| compound | space group | functional | cell volume per atom [Å^3/atom] |
|---|---|---|---|
| Mg1 N2 W1 | No. 194 | DFT-HSE06 | 9.6 |